Computed values

## LiScTiO4 (No. 8)
r²SCANh results
net magnetic moment: 0.00 μB/atom

## TlGdSe2 (No. 166)
r²SCAN+rVV10 results
formation energy: -1.57 eV/atom

## LaO2H (I4/mcm)
r²SCAN+rVV10 results
volume: 11.4 Å³/atom

## Bi3SbI2Br2 (No. 8), gap: HSE06, wavelength: 589, thickness: 500
an independent-particle absorption spectrum (r²SCAN+rVV10, shifted to HSE06's gap) results
theoretical height of the onset of absorption above the band gap: 0.10 eV
spread of the onset of absorption between polarisations: 0.35 eV
absorption coefficient at 589 nm: 9.71 per μm
limiting solar efficiency of a film 500 nm thick: 26.5 %